DFT results

Calculations on NaCd2Zn2P3 (space group R-3m, rhombohedral) with r2SCAN yield an average Bader charge of Na of 0.85 e, an average Bader charge of Cd of 0.66 e, an average Bader charge of Zn of 0.57 e and an average Bader charge of P of -1.10 e.